Crystal, Symmetry, System, Theory, Remark, Surface energy [J/m2]
IrNb8, "Fmmm, no. 69", "(010) facet, t_film = 9.7 Å", DFT-r2SCAN, -, 2.80
NbTi2B4, "Immm, no. 71", "(010) facet, t_film = 8.1 Å", DFT-r2SCAN, -, 3.86
AgPdY2, "P4/mmm, no. 123", "(110) facet, t_film = 9.9 Å", HISS, doubtful: it includes the strain energy of another functional's geometry, 1.01
CdTe, "Pbca, no. 61", "(010) facet, t_film = 18.4 Å", DFT-r2SCAN, -, 0.17
Zr2ScMg, "Pmm2, no. 25", "(110) facet, t_film = 10.3 Å", HISS, doubtful: it includes the strain energy of another functional's geometry, 1.51
InCu5, "P-62m, no. 189", "(10-10) facet, t_film = 7.9 Å", DFT (LDA), doubtful: it includes the strain energy of another functional's geometry, 2.16
YHOSe, "P2_1/m, no. 11", "(010) facet, t_film = 13.8 Å", DFT-r2SCAN, -, 0.71
TaGaO4, "I4_1md, no. 109", "(100) facet, t_film = 9.8 Å", DFT-r2SCAN, -, 1.18
AgCu6, Immm, "(100) surface, 3.9 Å film", PET-OMat-S (machine-learned potential), -, 1.53
TaNb3Ru4, P4/mmm, "(110) surface, 8.6 Å film", DFT-r2SCAN, -, 2.47
RhSrO6At, "P312, no. 149", "(11-20) facet, t_film = 5.4 Å", SCAN+rVV10, -, 0.81
GaTi2N, "R3m, no. 160", "(11-20) facet, t_film = 8.9 Å", HISS, doubtful: it includes the strain energy of another functional's geometry, 2.26
TaNb3O8, Immm, "(001) surface, 10.5 Å film", optPBE-vdW, doubtful: it includes the strain energy of another functional's geometry, 1.16
hexagonal Gd2O2S, "P-3m1, no. 164", "(10-11) facet, t_film = 5.9 Å", HISS, doubtful: it includes the strain energy of another functional's geometry, 1.77
In2Au2Ni3, "R-3m, no. 166", "(0001) facet, t_film = 20.0 Å", WC, doubtful: it includes the strain energy of another functional's geometry, 1.45
Zr3Au, P4/mmm, "(110) surface, 4.5 Å film", DFT-r2SCAN, -, 1.61
PdRhLa4, "P4/mcc, no. 124", "(101) facet, t_film = 7.1 Å", DFT-r2SCAN, -, 0.79
Al4Ni2Co, "R-3m, no. 166", "(0001) facet, t_film = 12.9 Å", DFT-HSE06, doubtful: it includes the strain energy of another functional's geometry, 1.76
In2PdRhLa, "P4/nmm, no. 129", "(100) facet, t_film = 4.5 Å", vdW-DF3-opt1, doubtful: it includes the strain energy of another functional's geometry, 0.95
Ni3PtFe3Mn, "P4mm, no. 99", "(110) facet, t_film = 3.7 Å", DFT-HSE06, doubtful: it includes the strain energy of another functional's geometry, 1.89
AuPd2Hf, "P4/mmm, no. 123", "(110) facet, t_film = 4.8 Å", DFT-PBEsol, -, 1.44
GaZnMg, "C2/m, no. 12", "(100) facet, t_film = 11.3 Å", DFT-r2SCAN, -, 0.87
ZrNiAuAl, P-3m1, "(10-10) surface, 14.7 Å film", SOGGA, doubtful: it includes the strain energy of another functional's geometry, 2.35
PtK2Sb2, "Cmcm, no. 63", "(100) facet, t_film = 10.3 Å", r²SCAN+rVV10, -, 0.38